Compound; Symmetry; System; Theory; Result; measured
hexagonal ordered Ge0.25Si0.75; P-6m2, No. 187; -; PBEsol; "lowest optical phonon at the zone centre (negative if imaginary) 66.01 cm⁻¹; mean lattice thermal conductivity at 300 K 60.45 W/(m K); lattice thermal conductivity across the c axis at 300 K 70.45 W/(m K); lattice thermal conductivity along the c axis at 300 K 40.43 W/(m K); mean lattice thermal conductivity at 300 K with a single isotope of each element 67.81 W/(m K)"; Ge0.25Si0.75 (alloy, amorphous): thermal conductivity 0.76 W/(m K) (298 K, sputtered film, out-of-plane), thermal conductivity 0.76 W/(m K) (298 K, cross-plane, sputtered film), thermal conductivity 0.76 W/(m K) (film, differential 3-omega)
rhombohedral V4Mo; R-3m, No. 166; 16 GPa; PBEsol; lowest optical phonon at the zone centre (negative if imaginary) 227.0 cm⁻¹; -
hexagonal AgV4GaC2; P-6m2, No. 187; -; PBEsol; "lowest optical phonon at the zone centre (negative if imaginary) 81.83 cm⁻¹; resistivity from phonons at 300 K (in the basal plane) 17.40 μΩ cm; resistivity from phonons at 300 K (along c) 46.07 μΩ cm; electron-phonon coupling constant λ 0.223; electrons' mean free path at 300 K 7.837 nm"; -
tetragonal Sr2ZnSe2F2; P-4m2, No. 115; -; SevenNet-l3i5 (machine-learned potential); lowest optical phonon at the zone centre (negative if imaginary) 64.24 cm⁻¹; -
orthorhombic Cd2ZrO4; Imma, No. 74; in the Mg2ZrO4 lattice; r2SCAN+D3(BJ); "lowest optical phonon at the zone centre (negative if imaginary) -79.00 cm⁻¹; mean electronic relative permittivity 4.336; long-wavelength refractive index (mean over directions) 2.082"; -
InGa4AlP6; P3m1; -; PBEsol; lowest optical phonon at the zone centre (negative if imaginary) 43.16 cm⁻¹; -
gray elemental selenium; -; biaxial ε∥ = -3%, (10-10) plane; r2SCAN+D3(BJ); "lowest optical phonon at the zone centre (negative if imaginary) 109.3 cm⁻¹; mean lattice thermal conductivity at 300 K 1.665 W/(m K); lattice thermal conductivity across the c axis at 300 K 0.820 W/(m K); lattice thermal conductivity along the c axis at 300 K 3.354 W/(m K); mean lattice thermal conductivity at 300 K with a single isotope of each element 1.688 W/(m K)"; "unstrained Se (P3121): thermal conductivity 2 W/(m K) (298 K), thermal conductivity 4.5 W/(m K) (along c, 300 K); unstrained Se (gray (trigonal), P3121): thermal conductivity 1.37 W/(m K) (in the basal plane, 273 K)"
monoclinic ordered Al0.4In0.2Ga0.4As; Cm, No. 8; biaxial ε∥ = +1.2%, (010) plane; r²SCAN; lowest optical phonon at the zone centre (negative if imaginary) 57.47 cm⁻¹; -
tetragonal ordered Cs0.5K0.25Rb0.25CaSb; I4mm, No. 107; [100] axis strained uniaxially by -1%; PBEsol; "lowest optical phonon at the zone centre (negative if imaginary) 37.00 cm⁻¹; mean electronic relative permittivity 6.331; long-wavelength refractive index (mean over directions) 2.516"; -
monoclinic Ta6C5; C2/m, No. 12; -; PET-OMAD-S (machine-learned potential); lowest optical phonon at the zone centre (negative if imaginary) 123.8 cm⁻¹; -
trigonal BaPtSeO6; P312, No. 149; -; r²SCAN; "lowest optical phonon at the zone centre (negative if imaginary) 90.22 cm⁻¹; mean electronic relative permittivity 4.284; long-wavelength refractive index (mean over directions) 2.070; birefringence (extraordinary less ordinary index) -0.390"; -
monoclinic ordered La2Ga2Se0.5S0.5; C2/m, No. 12; -; PBEsol; lowest optical phonon at the zone centre (negative if imaginary) 84.65 cm⁻¹; -
rhombohedral PtNi2Si4; R-3m, No. 166; 9 GPa; r²SCAN; lowest optical phonon at the zone centre (negative if imaginary) 80.28 cm⁻¹; -
trigonal AlSiCN; P3m1, No. 156; biaxial ε∥ = +3%, (11-20) plane; PBEsol; "lowest optical phonon at the zone centre (negative if imaginary) 237.1 cm⁻¹; mean lattice thermal conductivity at 300 K 194.5 W/(m K); lattice thermal conductivity across the c axis at 300 K 219.5 W/(m K); lattice thermal conductivity along the c axis at 300 K 144.6 W/(m K); mean lattice thermal conductivity at 300 K with a single isotope of each element 199.4 W/(m K)"; -
rhombohedral GePTe3; R-3, No. 148; +3% equibiaxial strain in (0001), other strain components zero; vdW-DF3-opt2; lowest optical phonon at the zone centre (negative if imaginary) 46.21 cm⁻¹; -
rhombohedral ordered Cd0.2Zn0.8S; R3m, No. 160; -; PBEsol; "lowest optical phonon at the zone centre (negative if imaginary) 38.36 cm⁻¹; mean electronic relative permittivity 6.160; long-wavelength refractive index (mean over directions) 2.482"; Cd0.2Zn0.8S (alloy): electronic permittivity 5.1 (infrared reflection)